Formula, Space group, System, Theory, Remark, Result
tetragonal Cu2HgPbS4, "I-42m, No. 121", P = 2 GPa, DFT (LDA), -, calculated band gap 0.0 eV
thortveitite-type In2Ge2O7, "C2/m, No. 12", (001)-plane biaxial strain: +1.5%, DFT-r2SCAN, -, longest In bond length in the first coordination shell 2.260 Å; relative change in the (001) interplanar spacing -1.588 %
cubic Ni6Cu2C, "Fm-3m, No. 225", constrained to the Ni6Zn2C lattice, DFT-PBEsol, -, calculated band gap 0.0 eV
V2MoAu, P4/mmm, on the lattice of Ti2MoAu, AM05, -, DOS within ~0.2 eV of E_F 1.210 states/eV per atom; Fermi velocity averaged over the Fermi surface 2.485 10⁵ m/s
trigonal MoNb3C2N2, "P3m1, No. 156", -, SevenNet-0 (machine-learned potential), -, incompressibility 267 GPa
SnGeSi4, P3m1, -, GFN1-xTB (tight binding), -, average volume per atom 24 Å³ per atom
chalcopyrite-ordered InGaAs2, -, -, rev-vdW-DF2, doubtful: it includes the strain energy of another functional's geometry, formation energy per atom -0.2 eV per atom
rhombohedral InGa5Al2As8, "R3m, No. 160", -, DFT-r2SCAN, without LO-TO splitting, maximum zone-center phonon frequency (no LO-TO splitting) 381 1/cm
Sn3Ge3Se4Te2, Cm, -, DFT-PBEsol, -, formation energy per atom -0.3 eV per atom
trigonal SrCaNBr, "P-3m1, No. 164", -, DFT-PBEsol, -, incompressibility 55 GPa
tetragonal SrAg2Te2, "I4/mmm, No. 139", -, DFT-HSE06, -, calculated minimum direct energy gap 1.324 eV
orthorhombic LaYGe2, "Amm2, No. 38", -, SevenNet-l3i5 (machine-learned potential), -, polycrystalline shear modulus in the Voigt-Reuss-Hill approximation 27.33 GPa; Young's modulus (Voigt–Reuss–Hill average) 72.19 GPa; ν_H 0.321; longitudinal acoustic velocity (polycrystalline average) 4.107 km/s; v_t (polycrystal) 2.110 km/s; θ_D^el 239.9 K